Computed values

At the r2SCAN with half a core hole level, an O atom (neighbours Ga at 1.80 Å (which has 4 O), Zn at 2.00 Å (5 O), In at 2.11 Å (6 O)) in amorphous InGaZnO4 quenched at 270 K/ps (no defects, quench #7, broadening = 1 eV, energy calibrated to expt. ZnO peak) (remark: not checked against measurements; a learned potential made the glass) shows a peak absorption cross section at the oxygen K edge (1st peak out of 3) of 1.03 Mb, a σ_abs at O K-edge peak 2 of 3 of 0.84 Mb and an O K-edge XANES peak cross-section (peak 3 of 3) of 0.78 Mb.